Simulation summary

When the N-N pair (N_i–N_i) in wurtzite gallium nitride (P6_3mc) (charge +1, spin 1/2, about C1 symmetry, nucleus: Ga with 4 N at 1.93 to 1.95 Å, 2.85 Å from the atom with the most spin) is calculated with r2SCAN on HSE06 geometries (remark: the isotropic part lacks core polarization; in a test radical the isotropic part was over 25% off the all-electron value), the isotropic ⁶⁹Ga hyperfine coupling a is 100 MHz and the axial ⁶⁹Ga hyperfine coupling b (A∥ = a + 2b) is 6.96 MHz.